Simulation summary

At the r²SCAN level, the Dy3CoAlS7(10-10) surface (P63) (S termination above S and Dy) shows a γ_surf of 0.79 J/m².
At the HSE level, the vacancy–phosphorus complex (VW–PSe) in 2H-tungsten diselenide (remark: P_Se–v_W can rearrange into a lower defect) shows a trap level Et − Ev (-/2-) of 0.99 eV and a trap depth Ec − Et (-/2-) of 0.46 eV.